{"compound": "bare TiN(100)", "system": "(cyclopentadienyl)tris(dimethylamido)zirconium adsorbed on a full inhibitor layer of aniline (bound by aniline → C6H6N* + ½ H2; 4.5 per nm²), 1.78 nm² cell", "method": "r2SCAN+rVV10", "remark": "its electronic state is in doubt", "smallest separation between an H atom of the molecule and an C atom of an inhibitor [Å]": 2.67, "vertical position of the precursor's Zr atom relative to the topmost non-hydrogen atom of the unperturbed layer, positive above [Å]": 4.0, "net charge of the adsorbed molecule by Bader charge analysis [e]": 0.00}